Simulation summary

Q: What does r2SCAN give for tetragonal Pt₂SeS (P-4m2, No. 115)?
A: The highest LO frequency of the IR-active modes is 428 cm-1.

Q: What does r2SCAN give for Mg4HgS5 (R3m) (at 300 K)?
A: The 50% quantile of the κL-weighted phonon frequency distribution for a 100 nm grain size is 112 cm-1 and the 90% quantile of the κL-weighted phonon frequency distribution for a 100 nm grain size is 182 cm-1.

Q: What does HSE06 with spin–orbit coupling give for Mg3Cu2Zn2P4 (P-3m1)?
A: The intrinsic carrier concentration at 300 K is 1.9e+18 cm⁻³, the intrinsic carrier concentration at 600 K is 1.6e+19 cm⁻³ and the intrinsic carrier concentration at 900 K is 4e+19 cm⁻³.

Task: estimate the r2SCAN with spin–orbit coupling result for free holes in tetragonal AlPO₄ (I-4, No. 82) (remark: The holes are so heavy that they may hop rather than move in bands, which the calculation assumes).
Answer: thermopower at 300 K for a doping level of 1e+18 cm⁻³ 770 uV/K, thermopower at 300 K for a doping level of 1e+19 cm⁻³ 572 uV/K, thermopower at 300 K for a doping level of 1e+20 cm⁻³ 375 uV/K and thermopower at 300 K for a doping level of 1e+21 cm⁻³ 192 uV/K